DFT results

| Crystal | System | Method | Remark | N_broken (back bonds, per cell) |
|---|---|---|---|---|
| W(110), with half a layer of O in threefold hollows (2×1), after adsorbing 14.2 Cl per nm² | 1.13 nm² cell | r²SCAN+rVV10 | a rebuilt layer, which a real surface needn't reach | 19 |
| F-covered GaN(0001) having three F atoms for each four uppermost Ga, at an adsorbed HF coverage of 7.6 nm⁻² | 1.05 nm² surface cell | r²SCAN+rVV10 | a rebuilt layer, which a real surface needn't reach; the polar slab has an unscreened field | 10 |